DFT results

Q: What does transition-state theory on rev-vdW-DF2//r²SCAN+rVV10 give for the reaction O-H* + HfCpCl3 → O-Hf(C5H5)Cl2* + HCl (HfCpCl3 = trichloro(cyclopentadienyl)hafnium) at a full inhibitor layer of aniline (bound by aniline + OH* → C6H6N* + H2O; 4.2 per nm²) on amorphous HfO₂ with 6.7 OH/nm² (1.19 nm² cell, gas at 10 Pa) (remark: not checked against measurements; a higher saddle may lie on the way; from a constrained structure, not a true saddle; one patch of a glass that a learned potential made; the products lie above the transition state; with estimated vibrations)?
A: The decadic logarithm of the rate coefficient in s⁻¹ for reaction out of the adsorbed state at 250 °C is -14.1.